Simulation summary

| Compound | System | Functional | Remark | Result |
|---|---|---|---|---|
| amorphous indium gallium oxide with an atomic In:Ga ratio of 2:1 | In atom (bonded to 6 O; 3.44 Å from the defect) at an O vacancy holding one H (charge -1; as H on metal; the missing O was bonded to 1 In and 2 Ga; nearest metals In at 1.5 Å, Ga at 2.1 Å, Ga at 2.1 Å, In at 3.2 Å and Ga at 3.4 Å) | r²SCAN | such values missed their lab check, which had only other elements; a learned potential made the glass; the structure isn't a minimum in HSE06; it may ionize in a larger cell; metals trap two of the electrons, and in HSE06 such forms are almost never as stable as charge +1 | ¹¹⁵In NMR quadrupolar coupling parameter C_Q 209 MHz; ηQ 0.70 |
| amorphous In-Ga-Zn oxide (In:Ga:Zn = 5:1:3) | In atom (bonded to 5 O; 2.84 Å from the defect) at an O vacancy holding one H (charge +1; as H on metal; the missing O was bonded to 3 In and 1 Zn; nearest metals Zn at 1.9 Å, In at 2.1 Å, In at 2.2 Å, In at 2.8 Å and Zn at 3.0 Å) | HSE06 on r2SCAN geometries | such values missed their lab check, which had only other elements; a learned potential made the glass | ¹¹⁵In NMR quadrupolar coupling parameter C_Q -357 MHz |
| amorphous indium zinc oxide with an atomic In:Zn ratio of 5:1 | In atom (bonded to 5 O; 3.45 Å from the defect) at interstitial H (charge +1; as a hydroxyl; nearest metals Zn at 2.4 Å, In at 2.7 Å, In at 2.8 Å, In at 3.0 Å and In at 3.5 Å) | HSE06 on r2SCAN geometries | such values missed their lab check, which had only other elements; a learned potential made the glass | ¹¹⁵In NMR quadrupolar coupling parameter C_Q 219 MHz |
| amorphous indium gallium oxide with an atomic In:Ga ratio of 3:1 | In atom (bonded to 6 O; 2.64 Å from the defect) at interstitial H (charge -1; as a hydroxyl; nearest metals Ga at 2.3 Å, In at 2.6 Å, In at 2.8 Å, Ga at 3.0 Å and In at 3.3 Å) | LAK on r2SCAN geometries | such values missed their lab check, which had only other elements; a learned potential made the glass; the structure isn't a minimum in HSE06; it may ionize in a larger cell; metals trap two of the electrons, and in HSE06 such forms are almost never as stable as charge +1; includes a lasting rearrangement of the glass | ¹¹⁵In NMR quadrupolar coupling parameter C_Q -218 MHz |
| amorphous In-Ga-Zn oxide (In:Ga:Zn = 4:1:1) | In atom (bonded to 5 O at 2.04 to 2.22 Å), defect-free, quenched sample 5 | LAK on r2SCAN geometries | such values missed their lab check, which had only other elements; a learned potential made the glass | ¹¹⁵In NMR quadrupolar coupling parameter C_Q 243 MHz |
| non-crystalline In–Ga–Zn oxide with [In]:[Ga]:[Zn] = 2:1:3 | In atom (bonded to 6 O; 3.91 Å from the defect) at an O vacancy (charge +2; the missing O was bonded to 2 In and 2 Zn; nearest metals In at 2.4 Å, In at 2.4 Å, Zn at 2.6 Å, Zn at 3.4 Å and Zn at 3.5 Å) | r²SCAN | such values missed their lab check, which had only other elements; a learned potential made the glass | ¹¹⁵In NMR quadrupolar coupling parameter C_Q 163 MHz; ηQ 0.56 |
| amorphous indium gallium oxide with an atomic In:Ga ratio of 1:1 | In atom (bonded to 5 O at 2.05 to 2.37 Å) (the higher in coupling of 2 such), undefected host, quenched structure no. 8 | r2SCAN with semicore states | such values missed their lab check, which had only other elements; a learned potential made the glass | ¹¹⁵In NMR quadrupolar coupling parameter C_Q 357 MHz |
| non-crystalline In–Ga–Zn oxide with [In]:[Ga]:[Zn] = 3:1:2 | In atom (bonded to 6 O; 3.78 Å from the defect) at two interstitial H from a split H2 (charge 0; as one H on metal and a hydroxyl; the metals nearest to either H are Zn at 1.6 Å, Zn at 1.9 Å, Ga at 2.3 Å, Zn at 2.5 Å and In at 2.7 Å) | LAK on r2SCAN geometries | such values missed their lab check, which had only other elements; a learned potential made the glass; includes a lasting rearrangement of the glass | ¹¹⁵In NMR quadrupolar coupling parameter C_Q -123 MHz |
| non-crystalline In–Ga–Zn oxide with [In]:[Ga]:[Zn] = 3:2:1 | In atom (bonded to 5 O at 2.09 to 2.21 Å), undefected host, quenched structure no. 4 | r2SCAN with semicore states | such values missed their lab check, which had only other elements; a learned potential made the glass | ¹¹⁵In NMR quadrupolar coupling parameter C_Q 265 MHz |
| non-crystalline In–Ga–Zn oxide with [In]:[Ga]:[Zn] = 2:3:1 | In atom (bonded to 5 O and 1 H; to 5 O without the defect; 1.99 Å from the defect) at interstitial H (charge -1; as H on metal; nearest metals Ga at 1.9 Å, Ga at 2.0 Å, In at 2.0 Å, Zn at 2.6 Å and In at 3.3 Å) | r²SCAN | such values missed their lab check, which had only other elements; a learned potential made the glass; usually not the lowest form at this charge | ¹¹⁵In NMR quadrupolar coupling parameter C_Q -119 MHz; ηQ 0.37 |
| amorphous In-Ga-Zn oxide (In:Ga:Zn = 10:1:1) | In atom (bonded to 5 O; to 6 O without the defect; 2.58 Å from the defect) at interstitial H (charge +1; as a hydroxyl; nearest metals Ga at 2.4 Å, In at 2.6 Å, In at 2.8 Å, In at 2.9 Å and Zn at 3.2 Å) | HSE06 on r2SCAN geometries | such values missed their lab check, which had only other elements; a learned potential made the glass; includes a lasting rearrangement of the glass | ¹¹⁵In NMR quadrupolar coupling parameter C_Q 315 MHz |
| amorphous InGaZnO4 (cooled at 270 K/ps) | In atom (with a share of the trapped electrons; neighbours O at 2.16, 2.22, 2.23 and 2.34 Å; nearest metal Zn at 2.61 Å; 1.88 Å from the defect) at an O vacancy with one H 3.6 Å away (charge -1; as H on metal; the missing O was bonded to 2 In and 1 Ga; the metals nearest to the vacant site are Zn at 1.5 Å, In at 1.9 Å, Zn at 2.1 Å, Zn at 2.6 Å and Ga at 3.0 Å) | r²SCAN | such values missed their lab check, which had only other elements; a learned potential made the glass; metals trap two of the electrons, and in HSE06 such forms are almost never as stable as charge +1; includes a lasting rearrangement of the glass | ¹¹⁵In NMR quadrupolar coupling parameter C_Q -383 MHz; ηQ 0.49 |
| amorphous indium gallium oxide with an atomic In:Ga ratio of 1:2 | In atom (bonded to 4 O; to 5 O without the defect; 2.73 Å from the defect) at an O vacancy holding two H (charge +2; as one H on metal and a hydroxyl; the missing O was bonded to 2 In and 1 Ga; nearest metals Ga at 1.9 Å, In at 2.7 Å, Ga at 3.0 Å, Ga at 3.2 Å and In at 3.4 Å) | LAK on r2SCAN geometries | such values missed their lab check, which had only other elements; a learned potential made the glass | ¹¹⁵In NMR quadrupolar coupling parameter C_Q 281 MHz |
| amorphous In-Zn oxide (In:Zn = 2:1) | In atom (bonded to 5 O; to 6 O without the defect; 3.43 Å from the defect) at an O vacancy (charge 0; the missing O was bonded to 3 In; nearest metals In at 1.9 Å, In at 2.0 Å, In at 2.5 Å, Zn at 3.0 Å and Zn at 3.1 Å) | HSE06 on r2SCAN geometries | such values missed their lab check, which had only other elements; a learned potential made the glass | ¹¹⁵In NMR quadrupolar coupling parameter C_Q 247 MHz |
| non-crystalline In–Ga–Zn oxide with [In]:[Ga]:[Zn] = 1:3:6 | In atom (with a share of the trapped electrons; neighbours O at 2.18, 2.18, 2.28 and 2.34 Å; nearest metal In at 3.16 Å; 2.04 Å from the defect) at an O vacancy (charge 0; the missing O was bonded to 3 In and 1 Zn; nearest metals In at 2.0 Å, Zn at 2.4 Å, In at 2.5 Å, In at 2.5 Å and In at 3.0 Å) | LAK on r2SCAN geometries | such values missed their lab check, which had only other elements; a learned potential made the glass; it may ionize in a larger cell; the sign means little, as η is near 1 | ¹¹⁵In NMR quadrupolar coupling parameter C_Q 185 MHz; ηQ 0.92 |
| amorphous indium zinc oxide with an atomic In:Zn ratio of 1:3 | In atom (with a share of the trapped electrons; neighbours O at 2.19, 2.23, 2.28, 2.35 and 2.39 Å; nearest metal Zn at 2.67 Å; 1.93 Å from the defect) at an O vacancy holding one H (charge -1; as H on metal; the missing O was bonded to 2 In and 2 Zn; nearest metals Zn at 1.9 Å, In at 1.9 Å, Zn at 2.1 Å, In at 2.4 Å and Zn at 2.7 Å) | HSE06 on r2SCAN geometries | such values missed their lab check, which had only other elements; a learned potential made the glass; it may ionize in a larger cell; metals trap two of the electrons, and in HSE06 such forms are almost never as stable as charge +1 | ¹¹⁵In NMR quadrupolar coupling parameter C_Q -293 MHz; ηQ 0.57 |
| amorphous In2O3 | In atom (bonded to 6 O; to 5 O without the defect; 2.83 Å from the defect) at interstitial H (charge -1; as a hydroxyl; nearest metals In at 2.5 Å, In at 2.6 Å, In at 2.8 Å, In at 2.8 Å and In at 3.0 Å) | LAK on r2SCAN geometries | such values missed their lab check, which had only other elements; a learned potential made the glass; it may ionize in a larger cell; metals trap two of the electrons, and in HSE06 such forms are almost never as stable as charge +1; includes a lasting rearrangement of the glass | ¹¹⁵In NMR quadrupolar coupling parameter C_Q 307 MHz |
| amorphous In-Ga-Zn oxide (In:Ga:Zn = 3:1:1) | In atom (bonded to 6 O; to 5 O without the defect; 2.77 Å from the defect) at interstitial H (charge -1; as a hydroxyl; nearest metals Ga at 2.6 Å, Ga at 2.7 Å, In at 2.7 Å, In at 2.8 Å and In at 3.2 Å) | HSE06 on r2SCAN geometries | such values missed their lab check, which had only other elements; a learned potential made the glass; metals trap two of the electrons, and in HSE06 such forms are almost never as stable as charge +1; the sign means little, as η is near 1 | ¹¹⁵In NMR quadrupolar coupling parameter C_Q -162 MHz |
| non-crystalline In–Ga–Zn oxide with [In]:[Ga]:[Zn] = 1:4:1 | In atom (neighbours O at 2.04, 2.09, 2.18, 2.19 and 2.33 Å; nearest metal Zn at 3.15 Å; 2.38 Å from the defect) at an O vacancy (charge +2; the missing O was bonded to 1 In, 1 Ga and 1 Zn; nearest metals Zn at 2.2 Å, In at 2.4 Å, Ga at 2.7 Å, Ga at 3.2 Å and Ga at 3.8 Å) | r²SCAN | such values missed their lab check, which had only other elements; a learned potential made the glass | ¹¹⁵In NMR quadrupolar coupling parameter C_Q -348 MHz; ηQ 0.80 |
| amorphous In-Zn oxide (In:Zn = 1:1) | In atom (bonded to 5 O; to 6 O without the defect; 3.99 Å from the defect) at an O vacancy holding two H (charge +2; as one H on metal and a hydroxyl; the missing O was bonded to 3 In; nearest metals In at 1.9 Å, In at 2.3 Å, In at 2.7 Å, Zn at 3.3 Å and Zn at 3.4 Å) | HSE06 on r2SCAN geometries | such values missed their lab check, which had only other elements; a learned potential made the glass; includes a lasting rearrangement of the glass | ¹¹⁵In NMR quadrupolar coupling parameter C_Q 354 MHz |
| non-crystalline In–Ga–Zn oxide with [In]:[Ga]:[Zn] = 4:2:3 | In atom (bonded to 6 O; 3.61 Å from the defect) at an O vacancy holding one H (charge -1; as H on metal; the missing O was bonded to 2 In and 1 Ga; nearest metals In at 1.8 Å, In at 1.8 Å, Ga at 2.1 Å, In at 3.1 Å and Ga at 3.2 Å) | HSE06 on r2SCAN geometries | such values missed their lab check, which had only other elements; a learned potential made the glass; it may ionize in a larger cell; metals trap two of the electrons, and in HSE06 such forms are almost never as stable as charge +1 | ¹¹⁵In NMR quadrupolar coupling parameter C_Q 236 MHz |
| non-crystalline In–Ga–Zn oxide with [In]:[Ga]:[Zn] = 1:1:2 | In atom (bonded to 5 O; 3.58 Å from the defect) at interstitial H (charge -1; as H on metal; nearest metals Zn at 1.6 Å, Ga at 1.7 Å, Ga at 3.5 Å, In at 3.5 Å and In at 3.6 Å) | LAK on r2SCAN geometries | such values missed their lab check, which had only other elements; a learned potential made the glass; usually not the lowest form at this charge | ¹¹⁵In NMR quadrupolar coupling parameter C_Q 199 MHz |
| non-crystalline In–Ga–Zn oxide with [In]:[Ga]:[Zn] = 1:2:1 | In atom (bonded to 6 O; 2.74 Å from the defect) at interstitial H (charge -1; as a hydroxyl; nearest metals In at 2.5 Å, Zn at 2.6 Å, In at 2.7 Å, In at 2.7 Å and Zn at 2.8 Å) | r²SCAN | such values missed their lab check, which had only other elements; a learned potential made the glass; it may ionize in a larger cell; metals trap two of the electrons, and in HSE06 such forms are almost never as stable as charge +1; includes a lasting rearrangement of the glass | ¹¹⁵In NMR quadrupolar coupling parameter C_Q 94 MHz; ηQ 0.82 |
| amorphous In-Ga-Zn oxide (In:Ga:Zn = 2:1:2) | In atom (with a share of the trapped electrons; neighbours O at 2.21, 2.22, 2.34 and 2.64 Å; nearest metal Ga at 3.09 Å; 1.89 Å from the defect) at an O vacancy (charge 0; the missing O was bonded to 2 In and 1 Zn; nearest metals In at 1.9 Å, Zn at 2.3 Å, Zn at 2.6 Å, In at 2.7 Å and Zn at 3.2 Å) | r²SCAN | such values missed their lab check, which had only other elements; a learned potential made the glass; it may ionize in a larger cell | ¹¹⁵In NMR quadrupolar coupling parameter C_Q -191 MHz; ηQ 0.32 |